Calculated properties

* monoclinic (P21/c) ZrO2 with La on 12.5% and Si on 6.25% of cation sites and compensating vacancies on 3.12% of O sites, fully relaxed Zr26La4Si2O62 supercell, one special quasi-random structure: GGA-PBEsol (remark: not checked against measurements; the polar phase is strongly distorted) relative energy with respect to the ferroelectric Pca2_1 phase 1.3 meV per formula unit
* Ba-substituted Pbca ZrO2 (antipolar orthorhombic), Ba/(all cations) = 6.25%, compensating O vacancy site fraction = 3.12%, fully relaxed Zr30Ba2O62 supercell, one special quasi-random structure: DFT-LDA (remark: not checked against measurements) relative energy with respect to the ferroelectric Pca2_1 phase -20.2 meV per formula unit
* O-deficient, Dy-doped monoclinic Hf0.5Zr0.5O2 (P21/c), 6.25% of cation sites holding Dy and 1.56% of O sites empty for charge neutrality, fully relaxed Hf15Zr15Dy2O63 supercell, one special quasi-random structure: DFT-LDA (remark: not checked against measurements) relative energy with respect to the ferroelectric Pca2_1 phase -32.1 meV per formula unit
* Sb-doped Pbcn Hf0.5Zr0.5O2 (6.25 cat.% Sb) with compensating O vacancies on 1.56% of O sites, fully relaxed Hf15Zr15Sb2O63 supercell, one special quasi-random structure: HSE06 on r2SCAN+rVV10 geometries (remark: not checked against measurements) relative energy with respect to the ferroelectric Pca2_1 phase 29.3 meV per formula unit
* antipolar orthorhombic (Pbca) ZrO2 with Bi on 12.5% of the cation sites and compensating vacancies on 3.12% of the O sites, stress-free, one quasi-random Zr28Bi4O62 cell: GGA-PBEsol (remark: not checked against measurements) relative energy with respect to the ferroelectric Pca2_1 phase 1.0 meV per formula unit
* monoclinic (P21/c) ZrO2 with Al on 12.5% and Si on 6.25% of cation sites and compensating vacancies on 3.12% of O sites, fully relaxed Zr26Al4Si2O62 supercell, one special quasi-random structure: r2SCAN+rVV10 (remark: not checked against measurements; the polar phase is strongly distorted) relative energy with respect to the ferroelectric Pca2_1 phase -81.8 meV per formula unit
* (La, Nb) co-doped monoclinic HfO2 (P21/c) with 12.5% La and 12.5% Nb on the cation sites, fully relaxed Hf24La4Nb4O64 supercell, one special quasi-random structure: GGA-PBEsol (remark: not checked against measurements) relative energy with respect to the ferroelectric Pca2_1 phase -12.6 meV per formula unit
* antipolar o-HfO2 (Pbca) with 6.25% of cation sites occupied by Gd and 6.25% by Ta, fully relaxed Hf28Gd2Ta2O64 supercell, one special quasi-random structure: GGA-PBEsol (remark: not checked against measurements) relative energy with respect to the ferroelectric Pca2_1 phase -16.3 meV per formula unit
* antipolar o-ZrO2 (Pbca) with 12.5% of cation sites occupied by In and 12.5% by Ta, fully relaxed Zr24In4Ta4O64 supercell, one special quasi-random structure: GGA-PBEsol (remark: not checked against measurements) relative energy with respect to the ferroelectric Pca2_1 phase -10.3 meV per formula unit
* Si-doped m-HfO2 (P21/c), 9.38 cat% Si, fully relaxed Hf29Si3O64 supercell, one special quasi-random structure: GGA-PBEsol (remark: not checked against measurements; the polar phase is strongly distorted; the monoclinic phase is strongly distorted) relative energy with respect to the ferroelectric Pca2_1 phase -45.9 meV per formula unit
* antipolar Pbca HfO2 co-doped with 3.12% Nb on the cation sublattice and 1.56% N on the anion sublattice, fully relaxed Hf31NbO63N supercell, one special quasi-random structure: HSE06 on r2SCAN+rVV10 geometries (remark: not checked against measurements) relative energy with respect to the ferroelectric Pca2_1 phase -11.9 meV per formula unit
* Ce-substituted HfO2 with the tetragonal P42/nmc structure and an Ce cation fraction of 18.8%, fully relaxed Hf26Ce6O64 supercell, one special quasi-random structure: HSE06 on r2SCAN+rVV10 geometries (remark: the same calculation in r2SCAN+rVV10 missed its lab check; the tetragonal cell is distorted, and is tetragonal only on average) relative energy with respect to the ferroelectric Pca2_1 phase 23.0 meV per formula unit
* non-polar orthorhombic (Pbcn) HfO2 with W on 6.25% of the cation sites and charge-compensating vacancies on 3.12% of the cation sites, fully relaxed Hf29W2O64 supercell, one special quasi-random structure: HSE06 on r2SCAN+rVV10 geometries (remark: not checked against measurements) relative energy with respect to the ferroelectric Pca2_1 phase -13.1 meV per formula unit
* Sn-substituted Hf0.5Zr0.5O2 with the tetragonal P42/nmc structure and an Sn cation fraction of 12.5%, fully relaxed Hf14Zr14Sn4O64 supercell, one special quasi-random structure: DFT-LDA (remark: the same calculation in r2SCAN+rVV10 missed its lab check) relative energy with respect to the ferroelectric Pca2_1 phase 37.1 meV per formula unit
* antipolar o-ZrO2 (Pbca) with 3.12% of cation sites occupied by Gd and 3.12% by Nb, fully relaxed Zr30GdNbO64 supercell, one special quasi-random structure: r2SCAN+rVV10 (remark: not checked against measurements) relative energy with respect to the ferroelectric Pca2_1 phase -14.2 meV per formula unit
* Ce-substituted Hf0.5Zr0.5O2 with the tetragonal P42/nmc structure and an Ce cation fraction of 6.25%, fully relaxed Hf15Zr15Ce2O64 supercell, one special quasi-random structure: DFT-LDA (remark: the same calculation in r2SCAN+rVV10 missed its lab check) relative energy with respect to the ferroelectric Pca2_1 phase 23.6 meV per formula unit
* antipolar orthorhombic (Pbca) ZrO2 with Ge on 12.5% of the cation sites, with the dopants filling adjacent cation planes in turn, normal to the polar phase's a axis, Zr28Ge4O64 cell at its equilibrium lattice parameters: GGA-PBEsol (remark: not checked against measurements) relative energy with respect to the ferroelectric Pca2_1 phase 28.6 meV per formula unit
* HfO2 + 3.12 at.% C (cation basis), orthorhombic Pbca, antipolar, fully relaxed Hf31CO64 supercell, one special quasi-random structure: GGA-PBEsol (remark: not checked against measurements) relative energy with respect to the ferroelectric Pca2_1 phase -12.8 meV per formula unit
* tetragonal (P42/nmc) ZrO2 with Ni on 3.12% of the cation sites and compensating vacancies on 1.56% of the O sites, stress-free, one quasi-random Zr31NiO63 cell: DFT-LDA (remark: the same calculation in r2SCAN+rVV10 missed its lab check) relative energy with respect to the ferroelectric Pca2_1 phase 0.5 meV per formula unit
* monoclinic (P21/c) ZrO2 with Y on 12.5% of the cation sites, Si on 6.25% of the cation sites and compensating vacancies on 3.12% of the O sites, stress-free, one quasi-random Zr26Y4Si2O62 cell: r²SCAN (remark: not checked against measurements; the monoclinic phase is strongly distorted) relative energy with respect to the ferroelectric Pca2_1 phase -19.9 meV per formula unit
* tetragonal P42/nmc HfO2 co-doped with Sc on 3.12% of cation sites and F on 1.56% of anion sites, fully relaxed Hf31ScO63F supercell, one special quasi-random structure: GGA-PBEsol (remark: the same calculation in r2SCAN+rVV10 missed its lab check) relative energy with respect to the ferroelectric Pca2_1 phase 77.1 meV per formula unit
* t-ZrO2:Sr (P42/nmc) with 9.38% Sr on the cation sublattice and 4.69% charge-compensating V_O on the O sublattice, fully relaxed Zr29Sr3O61 supercell, one special quasi-random structure: r²SCAN (remark: the same calculation in r2SCAN+rVV10 missed its lab check; the tetragonal cell is distorted, and is tetragonal only on average; nearer to cubic than to tetragonal) relative energy with respect to the ferroelectric Pca2_1 phase -69.5 meV per formula unit
* O-deficient, Pb-doped monoclinic Hf0.5Zr0.5O2 (P21/c), 3.12% of cation sites holding Pb and 1.56% of O sites empty for charge neutrality, fully relaxed Zr16Hf15PbO63 supercell, one special quasi-random structure: GGA-PBEsol (remark: not checked against measurements) relative energy with respect to the ferroelectric Pca2_1 phase -40.6 meV per formula unit
* Sn-doped m-ZrO2 (P21/c), 25 cat% Sn, fully relaxed Zr24Sn8O64 supercell, one special quasi-random structure: HSE06 on r2SCAN+rVV10 geometries (remark: not checked against measurements) relative energy with respect to the ferroelectric Pca2_1 phase -52.2 meV per formula unit
* Zr-doped monoclinic HfO2 (P21/c, 50% of cation sites) with the dopants successively filling adjacent cation planes perpendicular to the a axis of the polar phase, Hf16Zr16O64 cell at its equilibrium lattice parameters: GGA-PBEsol (remark: not checked against measurements) relative energy with respect to the ferroelectric Pca2_1 phase -56.6 meV per formula unit
* lanthanum–silicon co-doped tetragonal Hf0.5Zr0.5O2 (P42/nmc), on 6.25% and 3.12% of cation sites respectively, with 1.56% of O sites vacant as compensation, fully relaxed Zr15Hf14La2SiO63 supercell, one special quasi-random structure: DFT-LDA (remark: the same calculation in r2SCAN+rVV10 missed its lab check) relative energy with respect to the ferroelectric Pca2_1 phase -37.6 meV per formula unit
* monoclinic (P21/c) HfO2 with Gd on 6.25% and Si on 3.12% of cation sites and compensating vacancies on 1.56% of O sites, fully relaxed Hf29Gd2SiO63 supercell, one special quasi-random structure: GGA-PBEsol (remark: not checked against measurements) relative energy with respect to the ferroelectric Pca2_1 phase -45.6 meV per formula unit
* antipolar orthorhombic (Pbca) ZrO2 with Dy on 6.25% of the cation sites and compensating vacancies on 1.56% of the O sites, stress-free, one quasi-random Zr30Dy2O63 cell: GGA-PBEsol (remark: not checked against measurements) relative energy with respect to the ferroelectric Pca2_1 phase -6.5 meV per formula unit
* (Y, Ta) co-doped monoclinic HfO2 (P21/c) with 3.12% Y and 3.12% Ta on the cation sites, fully relaxed Hf30YTaO64 supercell, one special quasi-random structure: GGA-PBEsol (remark: not checked against measurements) relative energy with respect to the ferroelectric Pca2_1 phase -57.5 meV per formula unit
* O-deficient, Lu-doped monoclinic HfO2 (P21/c), 18.8% of cation sites holding Lu and 4.69% of O sites empty for charge neutrality, fully relaxed Hf26Lu6O61 supercell, one special quasi-random structure: GGA-PBEsol (remark: not checked against measurements; the polar phase is strongly distorted; a more distorted form of the stress-free polar phase is lower) relative energy with respect to the ferroelectric Pca2_1 phase -27.3 meV per formula unit
* m-HfO2 (P21/c) with Zr on 25% of cation sites, layered dopant ordering in contiguous cation planes normal to the polar-phase c axis, Hf24Zr8O64 cell at its equilibrium lattice parameters: GGA-PBEsol (remark: not checked against measurements) relative energy with respect to the ferroelectric Pca2_1 phase -58.4 meV per formula unit
* Sn-doped m-HfO2 (P21/c), 25 cat% Sn, fully relaxed Hf24Sn8O64 supercell, one special quasi-random structure: r2SCAN+rVV10 (remark: not checked against measurements) relative energy with respect to the ferroelectric Pca2_1 phase -33.2 meV per formula unit